First-principles data

r2SCAN-D4/SMD//B3LYP-D4 gives the aqueous oxidation of the Ge-Ge bond of GeH2(GeH3)-GeH3 (a cluster model of germanium) by H2SO5 (3 further explicit waters, etchant at 1 mol/L, its parts already together, one-step oxidation) (remark: this method missed its lab check) a Gibbs energy of the reactant complex relative to the separated reactants (25 °C) of 28.9 kJ/mol, a Gibbs energy of the transition state relative to the separated reactants (2 Ge-O bonds form, Ge-Ge breaks and O-O breaks, 25 °C) of 85.5 kJ/mol and a Gibbs energy of the product complex relative to the separated reactants (25 °C) of -339.7 kJ/mol.
LC-ωPBE-D3(BJ)/SMD//B3LYP-D4 predicts that the aqueous cleavage of the Ti-N bond of Ti(NH2)3-NHTi(NH2)3 (a cluster model of a nitrogen-rich nitride of Ti) by HF2⁻ (3 additional explicit waters, etchant concentration 1 mol/L, via initial coordination of the entering group to the metal) (remark: this method missed its lab check; includes the metal's uptake of water; the metal may hold too few waters; forms with a further bridge, which can be much lower, were left out) has a Gibbs energy of the reactant complex relative to the separated reactants (25 °C) of -372.9 kJ/mol, a Gibbs energy of the first transition state relative to the separated reactants (Ti-F forms, 25 °C) of -352.3 kJ/mol, a Gibbs energy of the intermediate relative to the separated reactants (with the bond whole and a new group other than water on the metal, 25 °C) of -391.0 kJ/mol, a Gibbs energy of the second transition state relative to the separated reactants (Ti-N breaks, 25 °C) of -354.0 kJ/mol and a Gibbs energy of the product complex relative to the separated reactants (25 °C) of -416.1 kJ/mol.
r2SCAN-D4/SMD//B3LYP-D4 predicts that the aqueous cleavage of the Si-Cl bond of Si(OSiH3)(OH)2-Cl (a cluster model of SiO2 with leftover Cl) by acid hydrolysis with H3O⁺ (with 3 extra explicit water molecules and 1 M etchant, via an associative route) (remark: this method missed its lab check; probably too high, as the hydronium must stay beside the bond) has a Gibbs energy of the reactant complex relative to the separated reactants (25 °C) of 26.0 kJ/mol, a Gibbs energy of the first transition state relative to the separated reactants (Si-O forms, 25 °C) of 60.8 kJ/mol, a Gibbs energy of the intermediate relative to the separated reactants (adduct, 25 °C) of 55.7 kJ/mol, a Gibbs energy of the second transition state relative to the separated reactants (Si-Cl breaks and H transfer, 25 °C) of 53.8 kJ/mol and a Gibbs energy of the product complex relative to the separated reactants (25 °C) of 21.6 kJ/mol.
ωB97M-V/C-PCM//B3LYP-D4 predicts that the aqueous cleavage of the Si-N bond of SiH2(NH2)-NHSiH3 (a cluster model of hydrogen-rich nitride or polysilazane) by OH⁻ (3 further explicit waters, etchant at 1 mol/L, associative path) (remark: this method missed its lab check) has a Gibbs energy of the reactant complex relative to the separated reactants (25 °C) of 36.4 kJ/mol, a Gibbs energy of the first transition state relative to the separated reactants (Si-O forms and H transfer, 25 °C) of 47.1 kJ/mol, a Gibbs energy of the intermediate relative to the separated reactants (adduct, 25 °C) of 9.4 kJ/mol, a Gibbs energy of the second transition state relative to the separated reactants (Si-N breaks and 2 H transfers, 25 °C) of 46.3 kJ/mol and a Gibbs energy of the product complex relative to the separated reactants (25 °C) of -24.7 kJ/mol.
PBE0-D3(BJ)/SMD//B3LYP-D4 gives the aqueous cleavage of the Ge-Ge bond of GeH(SiH3)2-GeH3 (a cluster model of SiGe) by HF2⁻ (3 further explicit waters, etchant at 1 mol/L, direct path with no adduct) (remark: this method missed its lab check) a Gibbs energy of the reactant complex relative to the separated reactants (25 °C) of 29.6 kJ/mol, a Gibbs energy of the first transition state relative to the separated reactants (Ge-F forms and Ge-Ge breaks, 25 °C) of 173.0 kJ/mol, a Gibbs energy of the intermediate relative to the separated reactants (with the bond broken and a new group on the center, 25 °C) of 154.0 kJ/mol and a Gibbs energy of the product complex relative to the separated reactants (25 °C) of 66.8 kJ/mol.
DLPNO-CCSD(T)/CBS//B3LYP-D4 plus ωB97M-V/SMD solvation gives the breaking of the In-N bond in [In(OH)₃-NH₂]⁻ (a model cluster for InN under alkaline conditions) by HF in aqueous solution (3 additional explicit waters, etchant concentration 1 mol/L, via initial coordination of the entering group to the metal) (remark: this method missed its lab check; includes the metal's uptake of water; the metal may hold too few waters) a Gibbs energy of the reactant complex relative to the separated reactants (25 °C) of -80.2 kJ/mol, a Gibbs energy of the first transition state relative to the separated reactants (In-F forms, 25 °C) of -53.4 kJ/mol, a Gibbs energy of the intermediate relative to the separated reactants (with the bond whole and a new group other than water on the metal, 25 °C) of -93.8 kJ/mol, a Gibbs energy of the second transition state relative to the separated reactants (In-N breaks, 25 °C) of -57.7 kJ/mol and a Gibbs energy of the product complex relative to the separated reactants (25 °C) of -56.7 kJ/mol.
DLPNO-CCSD(T)/CBS//B3LYP-D4 plus ωB97M-V/SMD solvation predicts that the aqueous-phase water attack that breaks the Si-O bond of the Si oxynitride model cluster Si(NH₂)(OH)₂-OSiH₃ (associative route in pure H₂O, 3 explicit waters in addition to the reactants) (remark: this method missed its lab check) has a Gibbs energy of the reactant complex relative to the separated reactants (25 °C) of 11.8 kJ/mol, a Gibbs energy of the first transition state relative to the separated reactants (Si-O forms and 2 H transfers, 25 °C) of 63.0 kJ/mol, a Gibbs energy of the intermediate relative to the separated reactants (adduct, 25 °C) of -8.7 kJ/mol, a Gibbs energy of the second transition state relative to the separated reactants (Si-O breaks, 25 °C) of 67.6 kJ/mol and a Gibbs energy of the product complex relative to the separated reactants (25 °C) of 13.5 kJ/mol.
LC-ωPBE-D3(BJ)/SMD//B3LYP-D4 predicts that the aqueous oxidation of the Si-Ge bond of Si(OSiH3)(GeH3)2-GeH3 (a cluster model of SiGe under its native oxide) by H2O2 (3 further explicit waters, etchant at 1 mol/L, multistep oxidation) (remark: this method missed its lab check) has a Gibbs energy of the reactant complex relative to the separated reactants (25 °C) of 29.9 kJ/mol, a Gibbs energy of the intermediate relative to the separated reactants (adduct, 25 °C) of 88.5 kJ/mol, a Gibbs energy of the second transition state relative to the separated reactants (Ge-O forms, Si-Ge breaks, O-O breaks and 2 H transfers, 25 °C) of 121.9 kJ/mol and a Gibbs energy of the product complex relative to the separated reactants (25 °C) of -418.3 kJ/mol.